First-principles data

L12 Cu3Pd, under uniaxial strain of -0.75% in the [110] direction by HSE06 (remark: doubtful: the k-mesh, or the interpolation on it, may be too coarse) -> density of electronic states g(E) within roughly 0.2 eV on either side of the Fermi level 0.261 states/eV per atom, avg. Fermi velocity v_F 9.930 10⁵ m/s
CaCd (Pnma) by LDA (remark: doubtful: it relaxed to a cell whose proportions differ from the given one's by over 8%) -> density of electronic states g(E) within roughly 0.2 eV on either side of the Fermi level 0.756 states/eV per atom
ordered YSe0.25S0.75 (Cmmm) by r2SCAN -> density of electronic states g(E) within roughly 0.2 eV on either side of the Fermi level 0.375 states/eV per atom
ordered Sr0.25Ca0.75Ag (P3m1) by r²SCAN+rVV10 -> density of electronic states g(E) within roughly 0.2 eV on either side of the Fermi level 0.557 states/eV per atom
Ti4Al3 (P6/mmm) by LDA -> density of electronic states g(E) within roughly 0.2 eV on either side of the Fermi level 0.604 states/eV per atom
B2 IrTi, pressurized to 8 GPa by LDA -> density of electronic states g(E) within roughly 0.2 eV on either side of the Fermi level 1.693 states/eV per atom
IrYSi3 (I4mm) by PBEsol+SOC -> density of electronic states g(E) within roughly 0.2 eV on either side of the Fermi level 0.282 states/eV per atom
BiCu3O4 (I-42m) by r2SCAN -> density of electronic states g(E) within roughly 0.2 eV on either side of the Fermi level 0.507 states/eV per atom, spin polarization ratio near the Fermi energy -55.47 %, maximum atom-resolved spin moment 0.338 μB
TlDySe2 (R-3m) by AM05+U (remark: doubtful: the run may have ended in a false, metastable or unconverged electronic or spin state) -> density of electronic states g(E) within roughly 0.2 eV on either side of the Fermi level 1.328 states/eV per atom, avg. Fermi velocity v_F 1.045 10⁵ m/s, spin polarization ratio near the Fermi energy -87.35 %, maximum atom-resolved spin moment 4.673 μB
Mo2Ti3C2N3 (R3m), pressurized to 16 GPa by AM05 (remark: doubtful: the average over energy may be far from the value at the Fermi level itself, and can even change the other way) -> density of electronic states g(E) within roughly 0.2 eV on either side of the Fermi level 0.411 states/eV per atom
In4Al2La3 (C2/m) by r2SCAN -> density of electronic states g(E) within roughly 0.2 eV on either side of the Fermi level 0.458 states/eV per atom, G_H 34.64 GPa, Hill-averaged Young's modulus 86.25 GPa, ν_H 0.245, polycrystalline P-wave velocity 4.019 km/s, polycrystalline shear wave velocity 2.335 km/s
Pb2SiC (R3m), pressurized to 1.5 GPa by r2SCAN -> density of electronic states g(E) within roughly 0.2 eV on either side of the Fermi level 0.284 states/eV per atom